Calculated properties

- KScSiO4 (P63): SCAN m_e* 0.55 m₀